DFT results

[r²SCAN] GaN, cadmium-for-gallium substitution complexed with interstitial gallium, charge +2: Bader charge of Ga (mean over 2 atoms 3.2 Å from the defect's centre) = 1.61 e, Bader charge of Ga (mean over 2 atoms 3.4 Å from the defect's centre) = 1.59 e, Bader charge of N (mean over 2 atoms 3.5 Å from the defect's centre) = -1.61 e, Bader charge of Ga (one atom 3.6 Å from the defect's centre) = 1.60 e
[r2SCAN on r2SCAN+rVV10 geometries] am-InGaZnO₄ with a surface OH concentration of 6.9 per nm², surface Ga atom (bonded to 4 O, and to N of the adsorbate; 0.8 Å below the adsorbate-free surface's top heavy atom) beside intact adsorbed Hf(NEtMe)4, coverage 0.43 per nm² (remark: one small patch, and a learned potential made the glass; the surface is metastable, as it has a lower form; at best metastable, as a reacted form is lower): Bader charge of Ga (ground state) = 1.89 e, Bader charge of Ga (with the core hole, counting its charge) = 2.26 e
[r2SCAN on r2SCAN+rVV10 geometries] clean β-Ga₂O₃(010) slab, surface Ga atom (bonded to 3 O, and to I of the adsorbate; 0.2 Å above the adsorbate-free surface's top heavy atom) beside reacted SiH2I2 (split into SiH2 (on O) and 2 × I (on Ga)), coverage 0.73 per nm² (remark: the surface is metastable, as it has a lower form; other products may be lower): Bader charge of Ga (ground state) = 1.65 e, Bader charge of Ga (with the core hole, counting its charge) = 1.90 e